{"compound": "tetragonal HgAg2O4", "space_group": "I4_1/a, no. 88", "system": "neutral Ag vacancy, 28-atom supercell", "method": "PBE0", "net spin moment of the cell [μB]": 3, "largest spin moment on one atom [μB]": 0.638}